{"formula": "Li2VMo3N6", "sg": "Cm, no. 8", "xc": "PBEsol", "volumetric mass density [g/cc]": 6.71, "energy relative to competing phases [meV per atom]": -60, "total DOS at the Fermi energy [per eV per atom]": 0.43}
{"formula": "Li8V5S14", "sg": "P2_1/m, no. 11", "xc": "r2SCAN", "volumetric mass density [g/cc]": 2.86, "energy relative to competing phases [meV per atom]": 52, "E_coh [eV atom⁻¹]": 4.08}
{"formula": "La2NiSi", "sg": "Amm2, no. 38", "xc": "r2SCAN", "volumetric mass density [g/cc]": 6.26, "energy relative to competing phases [meV per atom]": 33, "E_coh [eV atom⁻¹]": 4.86, "total DOS at the Fermi energy [per eV per atom]": 0.66}
{"formula": "InBi2", "sg": "C2/m, no. 12", "xc": "r²SCAN+rVV10", "volumetric mass density [g/cc]": 9.36, "energy relative to competing phases [meV per atom]": 71, "E_coh [eV atom⁻¹]": 2.54, "total DOS at the Fermi energy [per eV per atom]": 0.47}